Simulation summary

Crystal & Symmetry & Case & Functional & Result \\
\hline
Cu2 Ni3 & R-3m, #166 & - & LDA & DOS near EF (about ±0.2 eV) 1.169 states/eV per atom; spin polarization near EF -64.05 %; maximum site-projected spin moment 0.587 μ_B \\
C1 Hf1 N1 Zr1 & P4mm, #99 & - & optB86b-vdW & DOS near EF (about ±0.2 eV) 0.209 states/eV per atom \\
Y3Ru2Au & P4/mmm & - & r2SCAN & DOS near EF (about ±0.2 eV) 0.479 states/eV per atom \\
Ag1 Cu1 Ge1 Te4 Zn1 & I-4, #82 & (001)-plane biaxial strain: -2% & PBEsol & DOS near EF (about ±0.2 eV) 0.115 states/eV per atom; energy relative to the unstrained structure 4.078 meV per atom; mean in-plane stress σ∥ (positive = tensile) -1.168 GPa \\
CoRuAs & F-43m & - & r2SCAN & DOS near EF (about ±0.2 eV) 1.213 states/eV per atom; Fermi-surface average of vF 3.692 10⁵ m/s; spin polarization near EF -51.09 %; shear modulus (VRH average) 46.19 GPa; polycrystalline Young's modulus (Hill) 128.6 GPa; elastic constant C11 290.4 GPa \\
rutile VO2 & P42/mnm & +3.38% shear strain between [110] and [001] & r2SCAN & DOS near EF (about ±0.2 eV) 0.458 states/eV per atom; spin polarization near EF 100 %; maximum site-projected spin moment 0.962 μ_B; energy relative to the unstrained structure 4.576 meV per atom; shearing stress (τ) 4.405 GPa \\
Al2 Co1 Ir1 & P4/mmm, #123 & (001)-plane biaxial strain: +2% & LDA & DOS near EF (about ±0.2 eV) 0.424 states/eV per atom; Fermi-surface average of vF 3.103 10⁵ m/s; maximum site-projected spin moment 0.000 μ_B \\
WMoIr2Co4 & Amm2 & - & PBEsol & DOS near EF (about ±0.2 eV) 0.791 states/eV per atom; spin polarization near EF 6.25 %; shear modulus (VRH average) 161.1 GPa; polycrystalline Young's modulus (Hill) 413.3 GPa; maximum site-projected spin moment 0.489 μ_B; polycrystalline Poisson's ratio ν (Hill average) 0.283 \\
Au6 Ni1 & R-3m, #166 & - & r2SCAN & DOS near EF (about ±0.2 eV) 0.397 states/eV per atom \\
Ni3 Ta1 & Pmmn, #59 & +1% uniaxial strain parallel to [100] & r2SCAN & DOS near EF (about ±0.2 eV) 0.586 states/eV per atom; energy relative to the unstrained structure 1.106 meV per atom; σ (uniaxial, tension positive) 3.064 GPa \\
Fe1 Mn1 Ni4 Pd2 & P4/mmm, #123 & - & optB88-vdW & DOS near EF (about ±0.2 eV) 0.736 states/eV per atom; spin polarization near EF -40.30 %; maximum site-projected spin moment 3.446 μ_B \\
Se4 Ta1 Ti1 & P-3m1, #164 & - & v2-sregTM & DOS near EF (about ±0.2 eV) 0.449 states/eV per atom \\
Ni2CuSe6 & C2/m & - & LDA & DOS near EF (about ±0.2 eV) 0.475 states/eV per atom \\
Cr1 Mo8 & I4/mmm, #139 & - & MGGAC & DOS near EF (about ±0.2 eV) 0.570 states/eV per atom \\
Co1 Cu3 & Cmmm, #65 & - & HISS & DOS near EF (about ±0.2 eV) 0.217 states/eV per atom; spin polarization near EF -10.03 %; maximum site-projected spin moment 1.907 μ_B \\
Ag4Cu3Al & I4/mmm & +3.6% uniaxial strain along [001] & PBEsol & DOS near EF (about ±0.2 eV) 0.282 states/eV per atom; energy relative to the unstrained structure 3.561 meV per atom; σ (uniaxial, tension positive) 2.180 GPa \\